First-principles data

Formula	Space group	System	Functional	Remark	Result
gaseous GaMe2(NH2)⁺	-	doublet, cation of: amidodimethylgallium	ωB97X-D3(BJ)	-	center–ligand internuclear distance R(Ga–C) 1.929 angstrom; R_Ga–N 2.088 angstrom; angle between two Ga–C bonds 151 deg; ∠C–Ga–N 104 deg
gaseous HfFCl3	-	name: trichlorofluorohafnium	ωB97X-D3(BJ)	-	zero-point energy 0.153 eV; lowest harmonic frequency 100 cm-1; highest vibrational frequency in the harmonic approximation 667 cm-1
BF3 on the bare copper (111) surface	-	undissociated, 1.14 molecules/nm²	rev-vdW-DF2	the same calculation in r2SCAN+rVV10 missed its lab check	adsorption energy E_ads (negative = exothermic) -0.17 eV
cyclo[C(CH2)CHCHCHCH] adsorbed on Sc/Si-terminated ScSi(010) (axes c < a < b)	-	-	optB88-vdW//rev-vdW-DF2	the same calculation in rev-vdW-DF2 missed its lab check	E_ads (negative if bound) -3.20 eV; formation energy ΔEf with respect to gaseous CH4 and H2 4.56 eV
B3-type GaN with cation-site occupancies of 4.17% Mg and 4.17% Hf	-	zero stress, one Ga44Mg2Hf2N48 special quasirandom structure (SQS)	DFT (PBEsol)	not checked against measurements	total energy relative to the wurtzite structure 25.0 meV per formula unit
zinc-blende InP	F-43m	vacancy of In, charge -2, spin 1/2, about C3v symmetry	hybrid DFT (HSE06)	-	sum of In atomic spin populations 0.04 electrons; sum of P atomic spin populations 0.96 electrons
an O vacancy near the interface of amorphous Al2O3 on amorphous InGa3Zn2O8	-	0.4 Å into the amorphous Al2O3 from interface 2, total charge +1, reaction: H in the O vacancy → the vacancy + H on a nearby anion	r2SCAN + harmonic transition-state theory	one path at one site in one model; only H's modes are counted; no tunnelling; not checked against measurements	forward kinetic isotope effect, kH/kD, at 125 °C 2.1; forward kinetic isotope effect, kH/kD, at 400 °C 1.7
an α-In2Se3-type monolayer of In2Se3	-	in a form that is polar, but stacked as AbBaC, on the polar form's lattice	DFT (PBEsol)	not checked against measurements	total-energy difference E − E(polar) 9.14 meV per 5-atom cell
Ga1 In1 O4 Zn1	R3m, no. 160	substitutional beryllium on the gallium site, ordered approximant, 1e20 defects/cc, each with charge -1, excl. free-carrier scattering, directional avg.	r2SCAN + T-matrix and Boltzmann transport	this method missed its lab check on dopants that give free carriers; the real, disordered material conducts heat much less well	κL (300 K, defect mass perturbation only) 23.9 W/m-K
Au2 Be1	I4/mmm, no. 139	-	RPBE	not checked against measurements	specific Sharvin conductance, (001) plane 0.815 ×10¹⁵ S/m²; specific Sharvin conductance, (100) plane 0.840 ×10¹⁵ S/m²; specific Sharvin conductance, (110) plane 0.811 ×10¹⁵ S/m²; specific Sharvin conductance, (101) plane 0.831 ×10¹⁵ S/m²; specific Sharvin conductance, (111) plane 0.828 ×10¹⁵ S/m²; average Sharvin conductance per unit area over all plane orientations 0.834 ×10¹⁵ S/m²
β-Si3N4(0001) functionalized with NH2 at 6.0/nm² and NH at 6.0/nm²	-	band of the symmetric N-H stretch of weakly hydrogen-bonded NH2 bonded to Si (2 modes per cell) at the reacting site before the step N-H* + SiH3(NiPr2) → N-SiH3* + HNiPr2, simulation cell of 1.5 nm²	rev-vdW-DF2	not checked against measurements	integrated IR absorption intensity per cell, polarised along the surface normal 0.1 km/mol
Ga1 Li2 Rh1	F-43m, no. 216	single-crystalline, (001) top surface, I ∥ [110], specularity parameter p = 0 at all surfaces	r2SCAN + a Boltzmann size-effect model	not checked against measurements; its bulk resistivity comes from a calculation that missed its lab check	resistivity at 295 K for a film thickness of 5 nm 18.9 uOhm cm; resistivity at 295 K for a film thickness of 10 nm 13.8 uOhm cm; resistivity at 295 K for a film thickness of 20 nm 10.9 uOhm cm